Relaxed structures from a DFT study of the Ga vacancy at the perfect screw dislocation in GaAs (F-43m)

They can include metastable forms and reference structures, such as a clean host or a free molecule. Learned potentials proposed many of the starting structures, and made any amorphous part.

The defect in the dipole's cell (As288Ga287, charge +2, net moment 1 μB), relaxed in r2SCAN:
575
Lattice="21.2493 -19.6576 2.0034 20.655 19.6576 -2.0062 0 0 16.0337" pbc="T T T"
Ga 30.107 10.235 -0.969
As 13.84 9.344 -0.759
As 27.777 9.463 -0.754
Ga 13.836 6.888 -0.685
As 25.457 6.193 -0.562
Ga 16.156 10.171 -0.605
Ga 23.119 10.267 -0.566
As 16.159 12.628 -0.57
Ga 25.43 13.56 -0.592
As 18.506 6.124 -0.51
Ga 20.812 6.969 -0.491
As 20.807 9.423 -0.532
As 23.114 12.721 -0.504
Ga 18.468 13.473 -0.473
Ga 18.532 3.673 -0.364
As 18.445 15.928 -0.323
Ga 20.745 16.784 -0.29
Ga 33.783 0.312 -0.013
Ga 40.717 0.401 0.046
As 20.659 19.233 -0.017
Ga 5.791 0.479 0.116
As 25.669 -3.674 0.38
Ga 14.125 -2.957 0.383
Ga 27.962 -2.824 0.412
Ga 29.911 0.58 0.361
As 5.689 2.919 0.388
Ga 35.997 3.621 0.439
As 33.69 2.74 0.616
Ga 8.005 3.689 0.622
As 11.856 -3.885 0.696
As 8.009 6.157 0.733
As 30.407 -6.971 0.822
Ga 11.815 -6.299 0.775
Ga 31.289 6.96 0.903
As 10.336 9.395 0.976
As 31.294 9.413 0.986
As 9.462 -6.97 1.123
Ga 32.748 -6.269 1.141
As 32.777 -3.795 1.136
Ga 10.33 6.93 1.059
As 28.946 6.249 1.22
Ga 12.667 10.16 1.208
As 12.725 2.781 1.328
Ga 28.928 3.828 1.259
Ga 26.611 10.287 1.289
As 15.015 6.09 1.366
Ga 24.289 7.009 1.449
As 17.323 9.378 1.419
As 24.293 9.461 1.421
As 26.617 12.745 1.364
Ga 14.995 13.425 1.426
Ga 7.043 -2.769 1.531
Ga 15.026 3.632 1.515
As 21.983 6.161 1.523
Ga 17.327 6.922 1.47
Ga 19.635 10.218 1.473
As 19.627 12.672 1.526
Ga 21.936 13.517 1.525
As 4.741 -3.64 1.589
Ga 35.061 -2.962 1.605
As 26.649 2.923 1.571
As 10.714 -0.57 1.663
As 19.703 2.852 1.679
Ga 21.998 3.709 1.663
As 21.901 15.968 1.687
Ga 12.948 0.367 1.918
Ga 26.6 0.47 1.883
As 17.501 -0.454 2.027
As 34.873 -0.513 2.021
As 24.348 -0.393 1.997
Ga 2.285 0.437 2.012
Ga 19.789 0.407 1.977
As 6.959 -0.335 2.099
Ga 37.23 0.365 2.065
As 20.006 -16.807 2.301
Ga 22.313 -15.956 2.314
As 22.2 -3.691 2.29
Ga 17.571 -2.905 2.277
Ga 24.496 -2.833 2.327
As 22.284 -13.502 2.448
As 19.926 -6.988 2.443
Ga 22.235 -6.145 2.447
As 15.272 -3.754 2.406
As 37.175 2.811 2.396
Ga 4.538 3.729 2.41
Ga 17.635 -12.739 2.496
Ga 24.597 -12.669 2.52
As 17.624 -10.284 2.546
As 24.591 -10.209 2.547
Ga 19.939 -9.444 2.494
Ga 15.283 -6.207 2.541
As 15.317 -13.58 2.596
As 26.896 -6.919 2.597
As 29.196 -3.656 2.571
Ga 10.614 -2.915 2.615
Ga 26.904 -9.38 2.677
As 9.175 3.009 2.723
Ga 32.491 3.624 2.699
Ga 12.97 -9.476 2.762
As 12.972 -7.029 2.776
Ga 29.228 -6.158 2.771
As 32.467 6.088 2.837
As 30.239 0.488 2.94
Ga 30.114 10.254 3.039
Ga 31.542 -3.358 3.113
Ga 9.076 0.604 3.072
As 11.522 6.104 3.131
As 33.927 -7.04 3.188
Ga 8.291 -6.098 3.19
As 30.13 2.93 3.197
Ga 11.523 3.636 3.228
Ga 13.84 6.91 3.33
Ga 27.766 7.033 3.256
As 13.835 9.372 3.256
As 27.782 9.478 3.265
As 8.317 -3.63 3.366
As 25.461 6.199 3.445
Ga 16.155 10.183 3.408
Ga 23.117 10.259 3.441
As 16.15 12.639 3.449
Ga 25.428 13.548 3.411
As 18.499 6.115 3.499
Ga 20.807 6.963 3.516
As 20.805 9.416 3.476
As 23.113 12.712 3.502
Ga 18.462 13.479 3.539
As 36.247 -3.776 3.577
As 16.213 2.811 3.58
Ga 18.519 3.66 3.645
Ga 25.466 3.75 3.554
Ga 38.546 -2.911 3.706
Ga 3.548 -2.834 3.654
As 23.176 2.894 3.685
As 18.433 15.934 3.699
Ga 20.735 16.791 3.728
As 27.987 -0.291 3.836
As 38.471 -0.461 3.988
As 3.387 -0.396 3.998
As 20.966 -0.422 4.003
Ga 16.262 0.373 3.968
Ga 40.764 0.405 4.023
Ga 23.238 0.45 3.972
As 20.644 19.238 4.013
As 13.937 -0.484 4.071
Ga 5.655 0.437 4.079
Ga 34.107 0.479 4.187
As 23.483 -16.772 4.294
Ga 18.84 -15.997 4.339
As 18.741 -3.728 4.294
Ga 21.038 -2.872 4.264
Ga 18.765 -6.182 4.441
As 25.729 -3.61 4.382
Ga 14.081 -2.927 4.391
As 5.711 2.905 4.398
As 18.806 -13.541 4.479
As 25.765 -13.474 4.53
Ga 21.122 -12.695 4.462
As 21.113 -10.236 4.5
Ga 23.429 -9.394 4.536
As 16.456 -7.025 4.53
As 23.425 -6.93 4.474
Ga 28.05 -2.754 4.483
Ga 36.014 3.637 4.462
Ga 14.146 -12.769 4.642
Ga 16.46 -9.479 4.566
Ga 25.742 -6.084 4.564
Ga 28.079 -12.657 4.699
As 14.145 -10.318 4.715
As 28.08 -10.2 4.703
As 11.747 -3.663 4.682
As 33.652 2.823 4.655
Ga 7.999 3.831 4.681
As 30.411 -6.96 4.841
Ga 11.763 -6.146 4.775
As 7.989 6.254 4.755
Ga 30.408 -9.429 4.928
Ga 31.291 6.949 4.901
As 10.338 9.416 4.984
As 31.292 9.404 4.984
As 9.454 -6.944 5.138
Ga 32.748 -6.225 5.145
Ga 10.335 6.953 5.064
As 32.755 -3.745 5.215
As 28.966 6.177 5.198
Ga 12.657 10.207 5.217
Ga 28.932 3.729 5.289
Ga 26.602 10.29 5.299
As 12.718 2.732 5.366
As 15.01 6.073 5.372
As 17.323 9.375 5.426
As 24.289 9.456 5.43
As 26.602 12.739 5.379
Ga 14.98 13.453 5.442
Ga 7.062 -2.811 5.506
Ga 15.023 3.608 5.532
As 21.98 6.162 5.529
Ga 17.323 6.916 5.479
Ga 24.285 7.005 5.455
Ga 19.636 10.217 5.48
As 19.631 12.674 5.532
Ga 21.942 13.52 5.531
As 4.748 -3.657 5.59
Ga 35.091 -2.944 5.566
As 26.636 2.94 5.578
Ga 9.041 0.553 5.678
As 19.703 2.852 5.68
Ga 21.997 3.712 5.661
As 21.913 15.974 5.691
Ga 19.78 0.404 5.947
Ga 26.774 0.515 5.873
As 17.502 -0.461 5.97
As 6.833 -0.391 6.03
As 24.475 -0.377 5.975
As 35.129 -0.521 6.088
Ga 12.85 0.326 6.134
Ga 2.285 0.438 6.06
Ga 37.393 0.372 6.051
As 20.013 -16.807 6.308
Ga 22.318 -15.957 6.317
As 22.223 -3.677 6.299
Ga 17.564 -2.908 6.269
Ga 24.527 -2.824 6.334
As 15.266 -3.761 6.385
As 37.196 2.809 6.405
Ga 4.534 3.727 6.392
As 22.293 -13.502 6.454
Ga 17.639 -12.733 6.507
Ga 24.605 -12.661 6.528
Ga 19.944 -9.437 6.505
As 19.935 -6.98 6.455
Ga 15.282 -6.214 6.534
Ga 22.247 -6.136 6.455
As 15.315 -13.567 6.616
As 17.627 -10.277 6.558
As 24.597 -10.203 6.554
As 26.915 -6.914 6.603
As 29.255 -3.617 6.592
Ga 12.966 -9.479 6.733
Ga 26.915 -9.381 6.679
As 12.964 -7.027 6.721
As 9.17 2.868 6.654
Ga 29.234 -6.096 6.777
Ga 10.611 -3.017 6.829
As 31.828 -0.452 6.787
Ga 32.47 3.683 6.812
As 32.469 6.133 6.855
Ga 30.108 10.233 7.045
Ga 31.553 -2.833 7.147
As 10.697 -0.592 7.088
As 11.506 6.103 7.131
As 33.902 -6.982 7.216
Ga 8.27 -6.107 7.212
Ga 11.479 3.638 7.202
Ga 27.773 7.007 7.242
As 13.833 9.364 7.245
As 30.114 3.009 7.294
Ga 13.832 6.902 7.324
As 27.781 9.454 7.256
As 8.273 -3.652 7.407
As 25.459 6.195 7.449
Ga 16.15 10.183 7.411
Ga 23.12 10.265 7.45
As 16.148 12.64 7.45
Ga 25.431 13.557 7.427
As 18.507 6.125 7.507
Ga 20.814 6.969 7.526
As 20.809 9.423 7.486
As 23.115 12.719 7.513
Ga 18.46 13.477 7.544
As 36.202 -3.752 7.602
Ga 29.953 0.631 7.63
As 16.239 2.813 7.594
Ga 25.45 3.751 7.581
Ga 38.51 -2.908 7.724
Ga 3.563 -2.827 7.657
As 23.164 2.891 7.684
Ga 18.533 3.674 7.651
As 18.433 15.93 7.698
Ga 20.736 16.785 7.728
Ga 23.244 0.445 7.934
As 3.486 -0.384 8.015
As 20.949 -0.417 7.985
As 27.823 -0.378 8.017
Ga 16.427 0.379 7.968
As 20.656 19.232 8.007
As 14.188 -0.507 8.057
As 38.455 -0.462 8.053
Ga 33.753 0.357 8.055
Ga 40.739 0.403 8.058
Ga 5.791 0.48 8.134
As 23.477 -16.769 8.307
Ga 18.846 -15.986 8.346
As 18.731 -3.718 8.296
Ga 21.032 -2.865 8.262
Ga 18.759 -6.173 8.447
As 25.707 -3.649 8.4
Ga 14.124 -2.957 8.399
As 5.689 2.92 8.405
As 18.813 -13.535 8.486
As 25.767 -13.473 8.541
Ga 21.126 -12.695 8.466
As 21.113 -10.24 8.507
Ga 23.427 -9.402 8.544
As 16.447 -7.011 8.538
As 23.418 -6.944 8.483
Ga 28.025 -2.834 8.5
Ga 36.004 3.632 8.468
Ga 16.457 -9.465 8.576
Ga 25.731 -6.111 8.569
Ga 8.004 3.692 8.638
Ga 14.147 -12.731 8.662
Ga 28.073 -12.635 8.741
As 14.132 -10.275 8.723
As 28.077 -10.183 8.727
As 11.856 -3.885 8.712
As 33.689 2.777 8.659
As 8.009 6.159 8.748
As 30.407 -6.942 8.843
Ga 11.814 -6.299 8.791
Ga 30.407 -9.412 8.938
Ga 31.292 6.965 8.931
As 10.334 9.4 8.988
As 31.292 9.416 9.002
As 9.462 -6.972 9.138
Ga 10.328 6.936 9.073
Ga 32.714 -6.138 9.179
As 32.704 -3.662 9.228
As 28.945 6.248 9.235
Ga 12.661 10.181 9.209
As 12.725 2.782 9.343
Ga 28.88 3.83 9.309
Ga 26.616 10.276 9.306
As 15.014 6.092 9.373
As 17.321 9.381 9.432
As 24.295 9.458 9.437
As 26.62 12.736 9.38
Ga 14.978 13.453 9.441
Ga 7.042 -2.77 9.55
Ga 15.026 3.633 9.527
As 21.985 6.159 9.537
Ga 17.326 6.925 9.485
Ga 24.292 7.007 9.466
Ga 19.633 10.219 9.489
As 19.624 12.674 9.541
Ga 21.934 13.516 9.541
As 4.741 -3.642 9.608
Ga 35.024 -2.918 9.609
As 26.614 2.943 9.597
As 10.713 -0.571 9.68
As 19.705 2.851 9.691
Ga 21.999 3.707 9.675
As 21.896 15.967 9.703
Ga 12.947 0.367 9.935
Ga 26.6 0.51 9.929
As 17.507 -0.453 10.036
As 34.922 -0.479 10.021
As 24.358 -0.395 9.994
Ga 2.282 0.436 10.032
Ga 19.797 0.406 9.979
As 6.956 -0.337 10.118
Ga 37.235 0.379 10.063
As 20.008 -16.806 10.32
Ga 22.314 -15.954 10.33
As 22.201 -3.689 10.302
Ga 17.573 -2.904 10.288
Ga 24.5 -2.841 10.34
As 15.273 -3.753 10.42
As 37.175 2.819 10.423
Ga 4.535 3.725 10.427
As 22.285 -13.501 10.465
Ga 17.639 -12.733 10.514
Ga 24.598 -12.668 10.535
Ga 19.941 -9.441 10.51
As 19.928 -6.985 10.458
Ga 22.237 -6.144 10.461
As 15.321 -13.569 10.615
As 17.627 -10.279 10.562
As 24.592 -10.209 10.564
As 26.904 -6.915 10.618
Ga 15.284 -6.205 10.556
As 29.247 -3.645 10.617
Ga 10.614 -2.917 10.632
Ga 26.904 -9.372 10.693
As 9.174 3.008 10.739
Ga 12.971 -9.474 10.78
As 12.973 -7.027 10.792
Ga 29.231 -6.118 10.792
Ga 32.509 3.65 10.772
As 32.474 6.107 10.863
Ga 9.075 0.603 11.089
As 11.521 6.103 11.144
Ga 30.113 10.251 11.061
As 33.915 -7.02 11.187
Ga 8.291 -6.102 11.207
As 30.124 3.03 11.242
Ga 11.522 3.636 11.243
Ga 31.546 -2.907 11.253
Ga 13.841 6.906 11.336
Ga 27.772 7.017 11.292
As 13.837 9.365 11.254
As 27.785 9.466 11.286
As 8.317 -3.633 11.382
Ga 16.151 10.188 11.42
Ga 25.428 13.545 11.426
As 18.499 6.114 11.512
As 25.457 6.203 11.468
Ga 20.807 6.961 11.532
As 20.805 9.415 11.491
Ga 23.116 10.257 11.457
As 16.147 12.646 11.455
As 23.113 12.71 11.517
As 36.215 -3.75 11.591
Ga 29.876 0.681 11.572
As 16.213 2.811 11.594
Ga 25.449 3.759 11.601
Ga 18.458 13.483 11.553
Ga 38.518 -2.904 11.721
Ga 3.544 -2.836 11.671
As 23.165 2.892 11.703
Ga 18.521 3.659 11.659
As 18.425 15.938 11.708
Ga 20.727 16.791 11.742
As 38.45 -0.455 12.006
As 3.382 -0.398 12.019
As 20.958 -0.425 12.008
As 27.768 -0.382 11.959
Ga 16.267 0.372 11.98
Ga 23.227 0.445 11.975
Ga 40.744 0.402 12.044
As 20.629 19.238 12.033
As 13.941 -0.484 12.085
Ga 5.652 0.434 12.099
Ga 33.856 0.368 12.131
As 23.48 -16.774 12.311
As 18.736 -3.728 12.308
Ga 21.032 -2.874 12.276
As 31.652 -0.649 12.284
Ga 18.834 -15.994 12.357
As 25.679 -3.654 12.409
Ga 14.082 -2.928 12.406
As 5.708 2.902 12.415
As 18.805 -13.54 12.497
As 25.762 -13.478 12.546
Ga 21.119 -12.699 12.478
As 21.106 -10.243 12.517
As 16.455 -7.022 12.546
As 23.406 -6.949 12.491
Ga 18.763 -6.182 12.456
Ga 27.99 -2.837 12.487
Ga 35.986 3.634 12.489
Ga 16.462 -9.475 12.583
Ga 23.42 -9.408 12.551
Ga 25.717 -6.117 12.578
Ga 14.152 -12.759 12.667
Ga 28.075 -12.662 12.714
As 14.148 -10.31 12.733
As 28.076 -10.208 12.718
As 11.748 -3.664 12.698
As 33.67 2.784 12.685
Ga 7.996 3.825 12.698
Ga 11.763 -6.147 12.793
As 7.986 6.248 12.772
Ga 30.402 -9.433 12.942
As 30.413 -6.974 12.853
Ga 31.289 6.944 12.934
As 10.339 9.402 12.998
As 31.29 9.4 13.007
Ga 10.332 6.943 13.08
As 9.454 -6.946 13.156
Ga 32.758 -6.27 13.181
As 32.781 -3.844 13.226
Ga 12.672 10.152 13.236
As 28.962 6.171 13.254
Ga 26.602 10.289 13.317
As 12.719 2.731 13.382
Ga 28.919 3.717 13.381
As 15.009 6.073 13.386
As 17.322 9.373 13.437
As 24.288 9.457 13.448
As 26.602 12.739 13.394
Ga 7.062 -2.814 13.522
Ga 15.024 3.607 13.547
As 21.978 6.16 13.547
Ga 17.323 6.914 13.493
Ga 24.283 7.007 13.48
Ga 19.635 10.217 13.495
As 19.631 12.673 13.544
Ga 14.988 13.442 13.46
Ga 21.943 13.52 13.546
As 4.748 -3.66 13.605
Ga 35.055 -2.941 13.607
As 26.615 2.928 13.609
Ga 9.042 0.551 13.694
As 19.7 2.851 13.698
Ga 21.994 3.709 13.686
As 21.913 15.974 13.703
Ga 26.646 0.498 13.936
As 17.501 -0.462 13.986
As 35.08 -0.5 14.032
As 6.833 -0.394 14.047
As 24.382 -0.392 14.018
Ga 19.779 0.403 13.961
Ga 12.853 0.326 14.15
Ga 2.273 0.436 14.08
Ga 37.338 0.367 14.065
As 20.009 -16.809 14.324
Ga 22.313 -15.962 14.334
As 22.194 -3.691 14.318
Ga 17.562 -2.909 14.286
As 15.265 -3.762 14.402
Ga 24.489 -2.837 14.353
As 37.193 2.807 14.419
Ga 4.531 3.723 14.41
As 22.288 -13.508 14.471
Ga 17.635 -12.734 14.525
Ga 24.599 -12.671 14.545
Ga 19.938 -9.442 14.522
As 19.924 -6.986 14.473
Ga 22.233 -6.147 14.473
As 15.317 -13.569 14.636
As 17.624 -10.279 14.576
As 24.588 -10.215 14.571
As 26.897 -6.941 14.619
Ga 15.281 -6.215 14.552
As 29.224 -3.673 14.596
Ga 26.906 -9.401 14.694
As 12.963 -7.028 14.74
As 9.17 2.865 14.672
Ga 12.965 -9.481 14.753
Ga 29.218 -6.139 14.783
Ga 10.613 -3.017 14.846
Ga 32.435 3.636 14.813
As 32.462 6.099 14.876
Ga 31.553 -2.993 15.13
As 10.699 -0.593 15.104
As 11.507 6.098 15.15
As 33.935 -7.058 15.217
Ga 8.27 -6.108 15.229
As 31.665 -0.576 15.199
Ga 11.479 3.635 15.219
As 30.113 2.861 15.344
Ga 27.766 7.018 15.271
As 8.274 -3.653 15.423
As 36.216 -3.757 15.614
As 16.237 2.815 15.613
Ga 25.453 3.747 15.619
Ga 38.517 -2.91 15.742
Ga 3.563 -2.827 15.67
As 23.161 2.89 15.71
As 3.486 -0.385 16.029
As 20.922 -0.421 16.017
As 27.75 -0.399 15.987
Ga 16.429 0.38 15.987
Ga 23.204 0.444 15.978
As 14.189 -0.507 16.074
As 38.424 -0.464 16.063
As 23.473 -16.771 16.324
As 18.722 -3.722 16.317
Ga 21.02 -2.87 16.286
Ga 18.839 -15.99 16.362
As 18.81 -13.54 16.503
Ga 21.121 -12.7 16.483
As 21.107 -10.246 16.524
As 23.404 -6.956 16.5
Ga 18.753 -6.178 16.467
As 25.763 -13.479 16.558
Ga 16.451 -9.472 16.594
Ga 23.42 -9.412 16.56
As 16.442 -7.016 16.557
Ga 25.715 -6.13 16.578
Ga 14.136 -12.746 16.676
As 14.127 -10.285 16.741
As 28.073 -10.195 16.744
Ga 28.07 -12.646 16.759
Ga 30.406 -9.438 16.955
